Calculated properties

diamond cubic Si in Fd-3m, iron interstitial, charge 0, spin 1, about Td symmetry, nucleus: Si with 4 Si at 2.35 to 2.36 Å, 4.52 Å from the atom with the most spin, mean of 12 alike by DFT-HSE06 (remark: the isotropic part lacks core polarization) → A_iso(²⁹Si) -1.63 MHz, ²⁹Si dipolar hyperfine coupling T (A∥ = a_iso + 2T) -0.36 MHz